First-principles data

r²SCAN+U predicts that Na3MnCr3O8 in R-3m has a current spin polarization P (maximized over direction) of 0.0 %, a maximal altermagnetic spin-splitting energy of 0.00 eV and an average AM spin splitting of 0.000 eV.

DFT-r2SCAN predicts that Li₂AgF₄ in C2/c has a current spin polarization P (maximized over direction) of 0.0 %, a maximal altermagnetic spin-splitting energy of 0.00 eV, an average AM spin splitting of 0.000 eV and an energy by which the lowest altermagnetic ordering is favored over its best non-AM competitor of -2.6 meV per magnetic atom.

DFT-r2SCAN gives brucite-type cobalt(II) hydroxide a current spin polarization P (maximized over direction) of 0.0 %, a maximal altermagnetic spin-splitting energy of 0.00 eV and an average AM spin splitting of 0.000 eV.

DFT-r2SCAN predicts that LiRh2OsO6 in Pmn21 has a current spin polarization P (maximized over direction) of 0.0 %, a maximal altermagnetic spin-splitting energy of 0.00 eV, an average AM spin splitting of 0.000 eV and an energy by which the lowest altermagnetic ordering is favored over its best non-AM competitor of -11.5 meV per magnetic atom.

r²SCAN+rVV10 gives tungsten tetrachloride (WCl₄) in P2₁/c a current spin polarization P (maximized over direction) of 0.0 %, a maximal altermagnetic spin-splitting energy of 0.00 eV, an average AM spin splitting of 0.000 eV and an energy by which the lowest altermagnetic ordering is favored over its best non-AM competitor of -18.0 meV per magnetic atom.

DFT-r2SCAN predicts that Sr2CoReO6 in P21/c has a current spin polarization P (maximized over direction) of 0.0 %, a maximal altermagnetic spin-splitting energy of 0.00 eV, an average AM spin splitting of 0.000 eV and an energy by which the lowest altermagnetic ordering is favored over its best non-AM competitor of -6.8 meV per magnetic atom.

r²SCAN+U gives Na4FeI6F in F-43m a current spin polarization P (maximized over direction) of 0.0 %, a maximal altermagnetic spin-splitting energy of 0.00 eV and an average AM spin splitting of 0.000 eV.

DFT-r2SCAN predicts that KCr₂H₆ in I4₁/amd has a current spin polarization P (maximized over direction) of 0.0 %, a maximal altermagnetic spin-splitting energy of 0.00 eV, an average AM spin splitting of 0.000 eV and an energy by which the lowest altermagnetic ordering is favored over its best non-AM competitor of -27.1 meV per magnetic atom.

DFT-r2SCAN predicts that Na₅Co₃O₈ in C2/m has a current spin polarization P (maximized over direction) of 0.0 %, a maximal altermagnetic spin-splitting energy of 0.00 eV and an average AM spin splitting of 0.000 eV.

DFT-r2SCAN gives Sr₃OsO₆ in P2₁/c a current spin polarization P (maximized over direction) of 0.0 %, a maximal altermagnetic spin-splitting energy of 0.00 eV, an average AM spin splitting of 0.000 eV and an energy by which the lowest altermagnetic ordering is favored over its best non-AM competitor of -27.5 meV per magnetic atom.

r²SCAN+U gives Fe2SiO4F in P-1 a current spin polarization P (maximized over direction) of 0.0 %, a maximal altermagnetic spin-splitting energy of 0.00 eV and an average AM spin splitting of 0.000 eV.

r²SCAN+rVV10 predicts that γ-manganese(II) sulfide has a current spin polarization P (maximized over direction) of 0.0 %, a maximal altermagnetic spin-splitting energy of 0.00 eV, an average AM spin splitting of 0.000 eV and an energy by which the lowest altermagnetic ordering is favored over its best non-AM competitor of -53.5 meV per magnetic atom.

r²SCAN+rVV10 gives CsMn₂SbO in I4mm a current spin polarization P (maximized over direction) of 0.0 %, a maximal altermagnetic spin-splitting energy of 0.00 eV, an average AM spin splitting of 0.000 eV and an energy by which the lowest altermagnetic ordering is favored over its best non-AM competitor of -10.7 meV per magnetic atom.

r²SCAN+rVV10 predicts that Cs2VF6 in P63mc has a current spin polarization P (maximized over direction) of 0.0 %, a maximal altermagnetic spin-splitting energy of 0.00 eV, an average AM spin splitting of 0.000 eV and an energy by which the lowest altermagnetic ordering is favored over its best non-AM competitor of 0.0 meV per magnetic atom.

DFT-r2SCAN gives Ba2Cu(PO4)2 in C2/m a current spin polarization P (maximized over direction) of 0.0 %, a maximal altermagnetic spin-splitting energy of 0.00 eV and an average AM spin splitting of 0.000 eV.

r²SCAN+U+rVV10 predicts that manganese iodide (MnI₂) in P3̄m1 has a current spin polarization P (maximized over direction) of 0.0 %, a maximal altermagnetic spin-splitting energy of 0.00 eV and an average AM spin splitting of 0.000 eV.